First-principles data

compound; space group; case; method; remark; ΔE_sub [eV]
ordered InP0.5Sb0.5; P3m1; Te at the Sb position, substituted fraction x = 1/9; PW91; doubtful: it includes the strain energy of another functional's geometry; -0.23
HfSeS; P-3m1; I at the Se position (site 1 of 2), substituted fraction x = 1/16; PBE+rVV10L; doubtful: it includes the strain energy of another functional's geometry; 0.30
Ga2AlN2P; P3m1; O at the N position (site 4 of 4), substituted fraction x = 1/12; DFT (PBE); -; -1.10
theta-TaN; P-6m2; Bi substituting for Ta, 1 in 18; SevenNet-0 (machine-learned potential); -; 5.87
GeTiO3; -; Bi at the Ge position in a sheet, substituted fraction x = 1/6; DFT-LDA; doubtful: it includes the strain energy of another functional's geometry; 1.77
SrSi2; P4132; Ge substituting for Si, 1 in 16; PBE+D3; doubtful: it includes the strain energy of another functional's geometry; -0.12
Sn2HfGeN4; Cm; Sb at the Ge position, substituted fraction x = 1/4; BLYP; doubtful: it includes the strain energy of another functional's geometry; 2.43
Ag2O; P42/nnm; As substituting for O, under -1.6% of biaxial strain in the (001) plane, 1 in 8; DFT-LDA; doubtful: it includes the strain energy of another functional's geometry; 2.51
ordered In0.5GaAl0.5O3; Cm; Si at the Ga position (site 1 of 2), substituted fraction x = 1/6; DFT (PBE); doubtful: it includes the strain energy of another functional's geometry; -1.03
ThNi2B2C; I4/mmm; Fe at the Ni position, substituted fraction x = 1/10; MACE-MPA-0 (machine-learned potential); -; 0.32
ordered Hf1.5Ti1.5N2O3; Amm2; F at the O position (next to 1 Hf and 2 Ti), substituted fraction x = 1/18; r2SCAN meta-GGA; -; 0.06
LuCu5; F-43m; Pt at the Cu position (6-fold site), substituted fraction x = 1/20; DFT (PBEsol); doubtful: it includes the strain energy of another functional's geometry; -1.04
K2NbBiO6; Fm-3m; Ta at the Nb position, substituted fraction x = 1/4; DFT (PBE); -; -0.54
Hf8C5; R-3m; Zr at the Hf position (3-fold site), substituted fraction x = 1/16; PET-OMAD-S (machine-learned potential); -; 0.04
GaAl2BP4; Pmm2; Ge at the B position, substituted fraction x = 1/4; DFT (PBEsol); doubtful; -0.47
Co2NiSi6; P-3m1; Al at the Ni position, substituted fraction x = 1/4; MACE-MPA-0 (machine-learned potential); -; 3.00
SnCdSe2; P4/mmm; Ga at the Cd position, substituted fraction x = 1/8; DFT (PBEsol); doubtful; 0.07
ordered Hf0.5Ti0.5S2; P3m1; vanadium at the Ti position, substituted fraction x = 1/4; vdW-DF-cx; doubtful: it includes the strain energy of another functional's geometry; 1.75
ordered Ge0.5Si0.5O2; P-42_1m; Ga at the Ge position, substituted fraction x = 1/4; DFT (PBEsol); -; 1.18
ordered ReS1.5Se0.5; Pm; Cl at the Se position, substituted fraction x = 1/4; DFT-LDA; doubtful: it includes the strain energy of another functional's geometry; 0.01
T2-MgAl2C2; P-3m1; Pb at the Al position, substituted fraction x = 1/12; PBE+D3(BJ); doubtful: it includes the strain energy of another functional's geometry; 5.73
Al3PSb2; Cm; Ge at the P position, substituted fraction x = 1/5; DFT (PBEsol); doubtful; 1.52
HfSiC2; Cm; Ga substituting for Si (site 1 of 4), 1 in 12; DFT (PBEsol); -; 1.59
chalcopyrite AgInSe2; -; Pb at the In position, substituted fraction x = 1/8; PET-OMat-S+D3(BJ) (machine-learned potential); -; 1.08